Calculated properties

Crystal  Symmetry  Case  Theory  Result
Mo5Ge3  No. 140  -  r2SCAN  net magnetic moment 0.0 μB/atom
HfSnSe4  P2/m  -  HSE06+D3  volume 24 Å³/atom
ordered Cd0.5Zn0.5Sb0.5As0.5  No. 29  -  strained cells' levels (r²SCAN, without spin-orbit coupling)  holes' deformation potential 1.7 eV
L12 Ni3Ge  -  (111) face  r2SCAN  work function 4.9 eV
NbBiBaKO6  No. 216  -  r2SCAN  shear modulus 80 GPa; Young's modulus 202 GPa
molybdenum trioxide  No. 14  temperature: 300  Boltzmann equation in PET-MAD, on a structure that the potential relaxed and DFT didn't  share of the lattice thermal conductivity that is tunnelling between modes at 300 K by the Boltzmann equation in a learned potential 13.29 %; share of the heat-carrying phonons' scattering that is by four-phonon collisions at 300 K by the Boltzmann equation in a learned potential 8.8 %; free path beyond which half of the heat is carried at 300 K by the Boltzmann equation in a learned potential 11.7 nm; lattice thermal conductivity along a at 300 K by the Boltzmann equation in a learned potential 4.60 W/(m K); lattice thermal conductivity along b at 300 K by the Boltzmann equation in a learned potential 5.59 W/(m K); lattice thermal conductivity along c at 300 K by the Boltzmann equation in a learned potential 4.02 W/(m K)
ordered Hf0.5Zr0.5O2  No. 65  temperature: 300  r2SCAN  lattice thermal conductivity along c at 300 K by the Boltzmann equation in r2SCAN 27.82 W/(m K)
chalcopyrite manganese germanium diarsenide  -  -  r²SCAN+rVV10  density 4.98 g/cm³; energy above competing phases 83 meV/atom; cohesive energy 3.59 eV/atom
AlNb2Sc2C3  No. 194  -  PBEsol  formation energy -0.7 eV/atom
HgMg5Si  No. 123  (101) face  r2SCAN  surface energy 0.7 J/m2
mercury(I) oxide  No. 8  -  HSE06  computed band gap 0.0 eV
Ta2Lu3NaRb4O12  No. 3  -  r²SCANh, of the electrons alone, at long wavelengths  birefringence 0.153; refractive index 1.772